Calculated properties

According to TASK, Pd substituting for Si in SiS2 (space group P21/c) (1 in 12) has a calculated widest gap near the Fermi level of 1.941 eV and a calculated gap between filled and empty levels of 0.915 eV.